Computed values

r2SCAN+rVV10 predicts that 71SiO₂·19.4K₂O·9.7Na₂O glass (remark: a learned potential made the glass) has a density of 2.35 g/cm³.